Calculated properties

formula	symmetry	case	theory	maximum host-atom displacement [Å]
NiPS3	No. 12	V(S)^0 defect (site 1 of 2), 30-atom host supercell	rev-vdW-DF2	0.327